DFT results

hydrogenated amorphous silicon nitride (SiN:H) with 20% H (modelled as Si44N62H26), reaction Si-H + HBr → Si-Br + H2 of one molecule with one Si-H bond, at one 1.48 Å bond picked for a low transition state, with the attacked Si bonded to H at 1.48, N at 1.74, N at 1.75 and N at 1.78 Å, and the leaving H to 1 Si
functional: r2SCAN+rVV10
remark: this method missed its lab check on reaction energies; the glass is a bond-switching model
ΔG<sub>rxn</sub> (25 °C, gas-phase byproduct, each gas at 1 bar): -0.81 eV
ΔG<sub>rxn</sub> (400 °C, gas-phase byproduct, each gas at 1 bar): -0.72 eV
ΔG<sub>rxn</sub> (900 °C, gas-phase byproduct, each gas at 1 bar): -0.63 eV

Si<sub>32</sub>P<sub>4</sub>O<sub>74</sub> model of phosphosilicate glass with one phosphorus atom per eight silicon atoms, reaction P=O + H2O → P(OH)-OH of one molecule with one P=O bond, at one 1.45 Å bond picked as typical, with the attacked P bonded to O at 1.45, O at 1.57, O at 1.57 and O at 1.58 Å, and the double bond's O to 1 P
functional: r2SCAN+rVV10
remark: this method missed its lab check on reaction energies; the glass is a bond-switching model
Δ<sub>r</sub>G at 25 °C and gas partial pressures of 1 bar each: 0.92 eV
Δ<sub>r</sub>G at 400 °C and gas partial pressures of 1 bar each: 1.52 eV
Δ<sub>r</sub>G at 900 °C and gas partial pressures of 1 bar each: 2.29 eV